When the carbon–hydrogen complex (C$_{\mathrm{O}}$–H$_{\mathrm{i}}$) in ordered Hf$_{0.5}$Zr$_{0.5}$O$_{2}$ (No. 7) (polar orthorhombic phase, Hf and Zr in alternate (001) planes, charge +1, on the O site with 2 Zr at 2.04 to 2.16 Å and 1 Hf at 2.13 Å, atom: O with 1 C at 1.55 Å, 2 Zr at 2.16 to 2.27 Å and 1 Hf at 2.34 Å, 1.5 Å from the defect) is calculated with HSE06 ΔSCF on r2SCAN geometries (remark: such values missed their lab check), the core-level O 1s binding-energy shift (relative to the same site in the perfect crystal) is 1.73 eV and the core-level O 1s binding-energy shift (relative to the mean over O's sites in the perfect crystal) is 1.49 eV. When an O atom (neighbours In at 2.08 Å (which has 5 O), In at 2.08 Å (6 O), In at 2.11 Å (5 O); 2.6 Å from the defect) at interstitial H (charge -1; as H on metal; nearest metals In at 1.9 Å, In at 2.0 Å, Ga at 2.6 Å, Ga at 3.1 Å and In at 3.1 Å) in amorphous In-Ga-Zn-O (In:Ga:Zn = 2:2:1) is calculated with LAK ΔSCF on r2SCAN geometries (remark: not checked against measurements; a learned potential made the glass; usually not the lowest form at this charge; without the cell's charged background, about 0.2 eV higher per unit of positive charge), the core-level O 1s binding-energy shift (relative to its element's mean in the defect-free film) is -0.60 eV. We ran HSE06 ΔSCF on an O atom (bonded to 2 Si at 1.59 to 1.84 Å with an angle of 90°; 0.0 Å from the defect's centre; 2.6 Å into the amorphous SiO2 from the interface) at an O dangling bond (backed by one Si) (charge -1; 2.6 Å into the amorphous SiO2 from the interface) in a stack of (001)Si/SiO$_{2}$ structure (model no. 2) (remark: atoms' shifts narrowly missed their lab check; one small model of the interface) and found that its core-level O 1s binding-energy shift (relative to the mean line inside the amorphous SiO2 without the defect) is -3.21 eV. When an O atom (in C13H17HfO4; bonded to 2 O) of the adsorbed product of the step O-Hf(MeCp)2(OMe)* + O3 → O-Hf(MeCp)(OMe)(MeCpO3)* (earlier: Hf(MeCp)2Me(OMe) binds at O-H and loses Me as CH4) on OH-terminated α-cristobalite SiO$_{2}$(101) bearing 4.9 single Si–OH groups per square nanometer (adsorbed at an areal density of 0.61/nm²) is calculated with r2SCAN ΔSCF on r2SCAN+rVV10 geometries (remark: not checked against measurements; the product may have lower forms; less sure, as electrons probably drifted into a level that the hole pulls down), the core-level O 1s binding-energy shift (relative to O bonded to 2 O in gaseous O3) is -7.16 eV and the final-state (screening) part of the O 1s shift (relative to O bonded to 2 O in gaseous O3) is -2.49 eV.